First-principles data

PBE0 gives the Ge–Ca complex (GeZr–CaZr) in m-zirconium oxide (remark: the host may rearrange around Ca_Zr–Ge_Zr(0)) a (0/2-) CTL above the VBM of 1.89 eV.
HSE06 hybrid DFT predicts that a Zr interstitial (Zrᵢ) in Zr₂N₂Se (P6₃/mmc) has a (4+/3+) CTL above the VBM of 0.43 eV, a (4+/3+) CTL below the CBM of 0.72 eV, a (3+/2+) CTL above the VBM of 0.81 eV and a (3+/2+) CTL below the CBM of 0.34 eV.
r2SCAN meta-GGA predicts that the Y–Sc complex (YHf–ScHf) in hafnium dioxide (Pca2₁) (remark: the host may rearrange around Sc_Hf–Y_Hf(+1); a lower state of Sc_Hf–Y_Hf(+1) may be missing; the host may rearrange around Sc_Hf–Y_Hf(0)) has a (+/0) CTL above the VBM of -0.08 eV.
HSE06 hybrid DFT gives Cu vacancy in Ba2Cu2Cd2S5 (C2/m) (remark: further charges may be stable) a (0/-) CTL above the VBM of 0.06 eV and a (0/-) CTL below the CBM of 2.14 eV.
HSE06 hybrid DFT gives La incorporated on the Hg sublattice (LaHg) in ordered Mg₀.₅Hg₀.₅SnAs₂ (I-4) (remark: further charges may be stable) a (+/0) CTL above the VBM of 0.46 eV and a (+/0) CTL below the CBM of 0.00 eV.
r2SCAN with HSE06 band edges gives S incorporated on the O sublattice (SO) in magnesite (magnesium carbonate) (R-3c) (remark: further charges may be stable) a (2+/+) CTL above the VBM of 0.98 eV, a (2+/+) CTL below the CBM of 6.18 eV, a (+/0) CTL above the VBM of 1.74 eV and a (+/0) CTL below the CBM of 5.42 eV.
r2SCAN with HSE06 band edges predicts that a H interstitial (Hᵢ) in Li₂ScIO₆ (R3) has a (+/-) CTL above the VBM of 3.31 eV and a (+/-) CTL below the CBM of 1.35 eV.
HSE06 hybrid DFT gives N on Te's site in AgHg2AlTe4 (I-42m) a (0/-) CTL above the VBM of 0.02 eV and a (0/-) CTL below the CBM of 0.95 eV.
r2SCAN with HSE06 band edges gives Sb incorporated on the Ge sublattice (SbGe) in LiGeBO₄ (I-4) (remark: further charges may be stable) a (+/-) CTL above the VBM of 3.94 eV and a (+/-) CTL below the CBM of 2.85 eV.
HSE06 hybrid DFT gives Ge on Ga's site next to interstitial O in beta-Ga2O3 (C2/m) a (2+/+) CTL above the VBM of 0.85 eV, a (2+/+) CTL below the CBM of 3.33 eV, a (+/-) CTL above the VBM of 2.68 eV and a (+/-) CTL below the CBM of 1.50 eV.
HSE06 hybrid DFT gives interstitial H in Mg2Cd2Te3Se (C2) a (+/-) CTL above the VBM of 1.41 eV and a (+/-) CTL below the CBM of 0.92 eV.
HSE06 hybrid DFT gives a vacant Cu site (VCu) in wurtz-stannite Cu₂MgSiSe₄ a (0/-) CTL above the VBM of 0.11 eV and a (0/-) CTL below the CBM of 2.07 eV.
r2SCAN with HSE06 band edges predicts that Co incorporated on the Al sublattice (CoAl) in wurtzite aluminium nitride has a (2+/+) CTL above the VBM of 0.54 eV, a (2+/+) CTL below the CBM of 5.05 eV, a (+/0) CTL above the VBM of 1.21 eV, a (+/0) CTL below the CBM of 4.39 eV, a (0/-) CTL above the VBM of 2.51 eV and a (0/-) CTL below the CBM of 3.09 eV.
DD-RSH-CAM predicts that Cl on Se's site in OsSbSe (P21/c) (remark: further charges may be stable) has a (+/0) CTL above the VBM of 0.84 eV, a (+/0) CTL below the CBM of 0.78 eV, a (0/-) CTL above the VBM of 1.03 eV and a (0/-) CTL below the CBM of 0.59 eV.
DD-RSH-CAM gives N incorporated on the O sublattice (NO) in lanthanum calcium oxoborate (Cm) (Wyck. 4b, frac. coords. 0.32 0.27 0.95) a (2+/+) CTL above the VBM of 0.53 eV, a (2+/+) CTL below the CBM of 7.53 eV, a (+/0) CTL above the VBM of 2.04 eV, a (+/0) CTL below the CBM of 6.01 eV, a (0/-) CTL above the VBM of 4.23 eV and a (0/-) CTL below the CBM of 3.82 eV.
r2SCAN+rVV10 with HSE06 band edges gives interstitial H in orthorhombic BiSbSe3 (Pnma) a (+/-) CTL above the VBM of 1.07 eV and a (+/-) CTL below the CBM of 0.26 eV.
HSE06 hybrid DFT gives Mg incorporated on the Al sublattice (MgAl) in ordered CuIn₀.₅Al₀.₅Te₂ (I-4) a (0/-) CTL above the VBM of 0.05 eV and a (0/-) CTL below the CBM of 1.50 eV.
DD-RSH-CAM predicts that P incorporated on the O sublattice (PO) in bixbyite scandium(III) oxide (remark: further charges may be stable) has a (3+/+) CTL above the VBM of 3.44 eV, a (3+/+) CTL below the CBM of 3.85 eV, a (+/-) CTL above the VBM of 4.52 eV and a (+/-) CTL below the CBM of 2.77 eV.
DD-RSH-CAM predicts that O vacancy in Ca4P6O19 (P-1) (site 2i at 0.18 0.97 0.44) (remark: further charges may be stable) has a (2+/+) CTL above the VBM of 3.94 eV, a (2+/+) CTL below the CBM of 6.19 eV, a (+/0) CTL above the VBM of 4.58 eV and a (+/0) CTL below the CBM of 5.55 eV.
HSE06 hybrid DFT predicts that antisite N on the B sublattice (NB) in Sr₂CaBN₃ (P4/mmm) (remark: further charges may be stable) has a (0/-) CTL above the VBM of 1.52 eV and a (0/-) CTL below the CBM of 0.18 eV.
r2SCAN with HSE06 band edges gives a monovacancy (VGe) in diamond-cubic germanium (remark: In silicon so small a cell misses the pairing of the vacancy's bonds, so +1 comes out stable, which it isn't, and in r2SCAN the levels were 0.4 eV off) a (0/-) CTL above the VBM of 0.14 eV, a (0/-) CTL below the CBM of 0.63 eV, a (-/2-) CTL above the VBM of 0.31 eV, a (-/2-) CTL below the CBM of 0.46 eV, a (2-/3-) CTL above the VBM of 0.42 eV and a (2-/3-) CTL below the CBM of 0.34 eV.
HSE06 hybrid DFT gives Se on Zn's site in ZnBe2Se3 (Cc) a (-/2-) CTL above the VBM of 2.09 eV and a (-/2-) CTL below the CBM of 1.45 eV.
HSE06 hybrid DFT predicts that a vacant Se site (VSe) in Zn₃BeSe₄ (I-42m) has a (2+/0) CTL above the VBM of 1.34 eV, a (2+/0) CTL below the CBM of 1.63 eV, a (0/2-) CTL above the VBM of 2.70 eV and a (0/2-) CTL below the CBM of 0.28 eV.
r2SCAN with HSE06 band edges predicts that C incorporated on the O sublattice (CO) in diarsenic pentoxide (P2₁2₁2₁) (4a (0.21, 0.22, 0.25)) (remark: further charges may be stable) has a (0/2-) CTL above the VBM of 3.13 eV and a (0/2-) CTL below the CBM of 0.64 eV.